Computed values

Compound; Symmetry; System; Functional; Volume that one added Mn atom takes up [Å³]; Change of the cell's net moment with one Mn atom added [μB]
Ti3AlC4; Pm-3m; interstitial Mn; r2SCAN; 19.4; 0.00